{"compound": "bilayer with WSi2N4 on top of CdPSe3", "method": "r2SCAN+rVV10", "interlayer binding energy per unit area [meV Å⁻²]": 15.8, "interlayer distance [Å]": 3.40, "interface dipole (ID) [eV]": -0.102}